monoclinic indium gallium zinc oxide [No. 10], zinc–magnesium defect pair (ZnGa–MgZn), Ga and Zn ordered in rows, charge 0, spin 1/2, about C1 symmetry, nucleus: O with 1 Mg at 2.00 Å and 3 In at 2.17 to 2.18 Å, 2.85 Å from the atom with the most spin
functional: HSE06
principal ¹⁷O hyperfine value (smallest in size): 2.19 MHz
principal ¹⁷O hyperfine value (middle in size): 2.36 MHz
principal ¹⁷O hyperfine value (largest in size): -13.1 MHz
core-polarization part of the isotropic ¹⁷O hyperfine coupling: 4.15 MHz